* strontium lanthanum fluoride SrLa2F8 (Cm): r²SCAN splitting of the top two valence bands 0.02 eV
* C7H10NO5P (P-1): r2SCAN+rVV10 number of electrons in occupied 2p states per C atom 2.7, band center ε_2p − E_VBM of occupied C states -4.38 eV, number of electrons in occupied 1s states per H atom 0.6, band center ε_1s − E_VBM of occupied H states -5.77 eV, number of electrons in occupied 3p states per P atom 1.5, band center ε_3p − E_VBM of occupied P states -5.28 eV
* lithium magnesium germanide LiMgGe (Pmmn): r²SCAN mean net atomic charge of Li from Bader analysis 0.85 e, mean net atomic charge of Mg from Bader analysis 1.55 e, mean net atomic charge of Ge from Bader analysis -2.40 e
* Cs(NH3)2NH2 (C2221): r2SCAN+rVV10 mean atomic volume 10.9 Å^3/atom
* sodium vanadium fluoride NaVF4 (P21/c): r2SCAN+U ΔE_hull 0.0 meV atom⁻¹, ρ 3.24 g/cm^3
* La-Cu-Au compound LaCu2Au10 (Fmmm): r²SCAN absolute value of eQV_zz/h at the copper nucleus 17.0 MHz, position of the highest-frequency peak in the copper NQR spectrum 8.64 MHz
* cerium tantalum iridium silicide Ce2TaIr4Si3 (P-4m2): r²SCAN absolute value of the spin moment μ_S at the Ce site (SOC included) 0.62 μ_B
* barium nickel fluoride BaNiF6 (R-3m): r2SCAN with spin–orbit coupling magnitude of the valence-band spin splitting 0.00 meV, valence-band spin-splitting strength α_v 0.00 eV Å, spin splitting of the conduction band 0.00 meV, spin-splitting strength α in the conduction band 0.00 eV Å
* C13H14O3S (P-1): r2SCAN+rVV10 calculated E_gap 3.62 eV
* Ho2Se3 (Fddd): r2SCAN+rVV10 formation enthalpy -2.19 eV/atom
* Ba-Ag-Ga compound Ba2Ag2Ga3 (C2/m): r²SCAN reflectance at 450 nm 51 %, reflectance at 550 nm 56 %, reflectance at 633 nm 56 %, reflectance at 650 nm 57 %
* AgCo(SeO4)2 (C2/m): r2SCAN+U number of electrons in occupied 4d states per Ag atom 9.4, band center ε_4d − E_VBM of occupied Ag states -2.51 eV, number of electrons in occupied 3d states per Co atom 7.1, band center ε_3d − E_VBM of occupied Co states -2.47 eV, number of electrons in occupied 4p states per Se atom 1.4, band center ε_4p − E_VBM of occupied Se states -6.19 eV